Simulation summary

Formula & Space group & Theory & Cell volume per atom [Å^3/atom] \\
\hline
Zn$_2$NiFe$_3$O$_8$ (zinc nickel iron oxide) & C2/m & r²SCANh & 10.4 \\
BeHg$_{15}$Ag$_8$GdB$_7$Se$_{32}$ & P-4 & r²SCAN+rVV10 & 23.9 \\